Computed values

Tl₄O₃ (P2₁/m), carriers: both by HSE06 with spin-orbit coupling where it matters, averaged at 300 K -> average effective mass of holes with the HSE06 hybrid functional 0.84 m_0
Au₃Zr (Pmmn) by HSE06, intrinsic part, bands filled at 300 K -> spin-Hall conductivity (SHC) at the HSE06 level 322 ħ/e S/cm, σ_SH (HSE06, spin ∥ spin current) 104 ħ/e S/cm
SrC₆F (P6̄m2) by PBEsol -> phonon-limited resistivity along the most conductive direction at 300 K 5.05 μΩ cm, ratio of the resistivity along the least conductive direction to that along the most conductive 12.06, electron-phonon resistivity at 77 K in the Ziman approximation 1.06 μΩ cm, phonon-limited TCR at 300 K 0.537 % per K, Drude scattering time τ at 300 K 29.4 fs, plasma frequency (PBEsol) 4.78 eV
WV₂ (Fd3̄m), (100) surface plane by r2SCAN -> E_surf 3.3 J/m²
PbTlCs₂F₆ (Fm3̄m) by r²SCAN+rVV10 -> bulk elastic modulus 50 GPa
RbTeO₃ (C2/c) by HSE06 -> theoretical bandgap 1.8 eV
fergusonite TaLuO₄ (C2/c) by HSE06 -> magnetic moment per atom 0.0 μB per atom
ordered Mg₀.₂₅Cd₀.₇₅Te₂ (R3̄), temperature: 900, bands: hse06, carriers: electrons, doping: 19 by AMSET without the carriers' screening of phonons (r²SCAN's bands fitted to HSE06's, with spin-orbit coupling) -> Seebeck coefficient calculated with AMSET at 900 K and an electron concentration of 10¹⁹ cm⁻³ -449 uV/K, peak n-type thermoelectric power factor S²σ at 900 K from AMSET 12.1 μW/(cm K²), AMSET power factor at 900 K and optimal electron doping along the most favourable axis 14.6 μW/(cm K²), n-type power factor anisotropy at 900 K (AMSET, best-axis peak over worst-axis value at the same doping) 1.3, zT_max (n-type, 900 K, assumed κ_lat) 0.83